Calculated properties

Task: estimate the GGA-PBEsol result for MgZnO2 [R-3m] ((0001) in-plane biaxial strain of +2.4%, no out-of-plane cell relaxation).
Answer: energy relative to the unstrained cell 13.07 meV/atom and mean in-plane stress, positive in tension 9.081 GPa

Q: What does GGA-PBEsol give for TaNbC2 [P-6m2] (+1.6% biaxial strain in the (0001) plane)?
A: The calculated band gap is 0.00 eV.

Q: What does GGA-PBE give for TiSTe [P-3m1]?
A: The density of states within about 0.2 eV of the Fermi level is 0.553 states/eV per atom.

Q: What does GGA-PBEsol give for B2 TiRh?
A: The density is 8.648 g/cm³, the mean distance to the nearest neighbour is 2.659 Å, the lattice constant a is 3.071 Å and the mean distance from the Ti site to its 8 nearest neighbours is 2.659 Å.
Experimentally, it has a = 3.126 Å (CsCl type, 1273 K, X-ray diffraction). Experimentally, TiRh (phase not stated) has a density of 8.31 g/cm³.

Q: What does GGA-PBE give for CsKCr4As4 [C2/m] (at 3 GPa)?
A: The density of states within about 0.2 eV of the Fermi level is 0.318 states/eV per atom.

Task: estimate the PET-OMAD-S (machine-learned potential) result for Nb6AlAs [Pm-3].
Answer: formation energy -0.29 eV per atom

Q: What does GGA-PBEsol give for zinc-blende ZnS [F-43m]?
A: The bulk modulus is 80 GPa.
As measured, it has a bulk modulus of 77.6 GPa (zincblende).

Q: What does PBE+D3(BJ) give for Li2AgAl3O6 [C2/m]?
A: The calculated smallest direct gap is 2.724 eV.

Q: What does r²SCAN give for Ru3Si2 [P-6m2] (keeping the Ru3Ge2 lattice)?
A: The calculated band gap is 0.00 eV.

Q: What does MACE-MPA-0 (machine-learned potential) give for Li2CaSi2O6 [R-3]?
A: The lowest optical phonon at the zone centre (negative if imaginary) is 88.62 cm⁻¹.

Task: estimate the GGA-PBE result for Fe4PtNi3 [C2/m] (+1.5% (001) biaxial strain).
Answer: magnetic moment 1.63 μB per atom

Task: estimate the GFN1-xTB (tight binding) result for Ga2AlAs3 [Imm2] (+3% axial strain along [010] at fixed cross-section).
Answer: lowest optical phonon at the zone centre (negative if imaginary) 63.32 cm⁻¹